compound & symmetry & system & functional & result \\
\hline
WMo$_2$Cr & P4mm & - & HSE12s & electronic density of states near the Fermi level (within about 0.4 eV) 0.378 states/eV per atom \\
Heusler MnCo$_2$Ge & - & arsenic at the manganese position, 25% As doping & r2SCAN meta-GGA & cell parameter a 5.727 Å; ⟨d$_{NN}$⟩ (dopant site, 8-fold coordination) 2.435 Å; volume change per atom 2.201 % \\
MgZn$_3$In$_4$As$_4$Se$_4$ & R3m & - & HSE06 hybrid DFT & mass density 5.090 g/cm³; average nearest-neighbor distance 2.527 Å; cell parameter a 8.443 Å; lattice parameter c 20.53 Å; average distance from Zn to its 4 nearest neighbors 2.532 Å; average distance from Mg to its 4 nearest neighbors 2.599 Å \\
Ru$_5$Rh & Cm & (010) surface, 6.7 Å thin film & DFT (PBEsol) & electronic density of states near the Fermi level (within about 0.2 eV) 1.364 states/eV per atom \\
TlTaSe3 & Pnma & - & DFT (PBEsol) & formation energy -0.61 eV/atom \\
Hf$_2$ZrVN$_4$ & R3m & (11$\bar{2}$0) surface, 7.9 Å thin film & r2SCAN meta-GGA & surface energy 2.63 J m-2 \\
tetragonal Pt$_3$Al & P4/mbm & tin at the aluminum position, 1 in every 8 substituted & AM05 & electronic density of states near the Fermi level (within about 0.4 eV) 0.524 states/eV per atom \\
Ca$_2$PtAl$_3$ & P6$_3$/mmc & neutral aluminum vacancy defect, supercell size: 36 atoms, reference: pure elements & DFT (PBEsol) & formation enthalpy 1.72 eV \\